MgIn2S4 in No. 74 was studied in B3LYP, where its unit-cell parameter a equals 7.749 Å, its b-axis lattice constant equals 7.674 Å and its lattice constant c equals 10.848 Å.